First-principles data

orthorhombic Hf3CuC (No. 63)
functional: DFT-r2SCAN
stiffness matrix element C11: 307 GPa
stiffness matrix element C12: 110 GPa
stiffness matrix element C13: 86.1 GPa
stiffness matrix element C22: 230 GPa
stiffness matrix element C23: 94.8 GPa
stiffness matrix element C33: 312 GPa

monoclinic SrMg3TiN4 (No. 8)
functional: DFT-HSE06
calculated bandgap energy: 3.4 eV

AgMnF4 (I41md)
functional: r2SCAN+U
mean Bader atomic volume of silver: 20.1 Å³
mean Bader atomic volume of manganese: 8.3 Å³
mean Bader atomic volume of fluorine: 14.3 Å³

Hf4Ru12C3 (P4/mmm), 99Ru Mössbauer spectrum
functional: DFT-r2SCAN
⟨δ⟩ relative to Ru metal: -0.19 mm/s

Sr2ZnIrO6 (P-1)
functional: DFT-r2SCAN
per-atom electron population of the occupied Zn(3d) states: 9.9
occupied Zn 3d band centre relative to the VBM: -5.03 eV
per-atom electron population of the occupied Ir(5d) states: 6.0
occupied Ir 5d band centre relative to the VBM: -5.23 eV
per-atom electron population of the occupied O(2p) states: 5.1
occupied O 2p band centre relative to the VBM: -2.97 eV

orthorhombic ScMgB4 (No. 71)
functional: DFT-r2SCAN
stiffness matrix element C44: 127 GPa
stiffness matrix element C55: 123 GPa
stiffness matrix element C66: 225 GPa

cubic RhPdSi (No. 216)
functional: DFT-r2SCAN
E_f: -0.8 eV per atom

monoclinic Ba6Bi2SbAt3 (No. 12)
functional: r2SCAN+rVV10
E_f: -1.5 eV per atom

cubic HfRuRhGa (No. 216)
functional: DFT-r2SCAN
unscreened Drude plasma frequency ħω_p: 1.81 eV
lowest bulk plasmon energy: 14.86 eV
solar absorptance α_s (opaque): 49 %
visible light transmittance of a 10 nm film: 24 %
absorptive part ε_2 of the interband dielectric function averaged from 800 to 2500 nm: 28

orthorhombic LaPt5Sn2 (No. 71)
functional: DFT-r2SCAN
per-atom electron population of the occupied La(5d) states: 2.0
occupied La 5d band center relative to the Fermi level: -2.85 eV
per-atom electron population of the occupied La(4f) states: 0.2
occupied La 4f band center relative to the Fermi level: -2.08 eV
per-atom electron population of the occupied Pt(5d) states: 9.0
occupied Pt 5d band center relative to the Fermi level: -3.30 eV

tetragonal Ag2Au2Sb (No. 127)
functional: DFT-r2SCAN
Ag 4d contribution to N(E_F) in states per eV per Ag atom: 0.054
Au 5d contribution to N(E_F) in states per eV per Au atom: 0.071
Sb 5s contribution to N(E_F) in states per eV per Sb atom: 0.044
Sb 5p contribution to N(E_F) in states per eV per Sb atom: 0.60

orthorhombic Na2RaSn (No. 59)
functional: DFT-r2SCAN
plasma frequency ω_p: 0.39 eV
rms Fermi velocity ⟨v_F²⟩^(1/2): 3.13 ×10⁵ m/s
minimum plasma frequency: 0.24 eV
ħω_p (max): 0.53 eV
ρλ along the most favorable axis: 684 ×10⁻¹⁶ Ω m²

triclinic C12H12N4O2S (No. 2)
functional: r2SCAN+rVV10
mean Bader atomic volume of carbon: 9.4 Å³
mean Bader atomic volume of hydrogen: 5.9 Å³
mean Bader atomic volume of oxygen: 15.3 Å³
mean Bader atomic volume of nitrogen: 12.4 Å³
mean Bader atomic volume of sulfur: 23.8 Å³

orthorhombic HoPdAs (No. 62)
functional: DFT-r2SCAN
Im ε_inter at ħω = 3 eV: 15
Im ε_inter at ħω = 5 eV: 8.8

tetragonal Hf3Mn2Cu (No. 123)
functional: DFT-r2SCAN
magnitude of C_Q(Cu): 6.59 MHz
highest zero-field quadrupole resonance frequency of the Cu nuclei: 3.30 MHz

triclinic LiCa2HgF8 (No. 2)
functional: DFT-r2SCAN
calculated minimum direct band gap: 0.77 eV
calculated electronic band gap E_g with SOC included: 0.66 eV